Calculated properties

Crystal & Symmetry & Method & Magnetic moment per atom [μB/atom] \\
\hline
Li2ZnSnTe4 & I-4, no. 82 & r²SCAN+rVV10 & 0.00 \\
Lu2Cu2In & P4/mbm, no. 127 & r²SCAN+rVV10 & 0.00 \\
VMnP & Pnma, no. 62 & DFT (r2SCAN) & 0.00 \\
Fe7Ga & I4/mmm, no. 139 & DFT (r2SCAN) & 2.22 \\